Task: estimate the DFT-r2SCAN result for Cu4FeGe2S7 [#5].
Answer: bulk modulus 82 GPa

Task: estimate the DFT-r2SCAN result for Ti5GaAs2 [#140].
Answer: bulk modulus 143 GPa

Task: estimate the r2SCAN+rVV10 result for CrTeSe4 [#12].
Answer: bulk modulus 34 GPa

Q: What does DFT-r2SCAN give for Ba2SrZn6 [#191]?
A: The bulk modulus is 34 GPa.

Q: What does r2SCAN+rVV10 give for C5H4CdN10 [#2]?
A: The bulk modulus is 16 GPa.

Q: What does DFT-r2SCAN give for Y3Sc2Al3 [Immm]?
A: The bulk modulus is 64 GPa.

Q: What does DFT-r2SCAN give for NaYbSiO4 [#62]?
A: The bulk modulus is 109 GPa.

Task: estimate the DFT-r2SCAN result for Co2CuAl3 [P4/mmm].
Answer: bulk modulus 161 GPa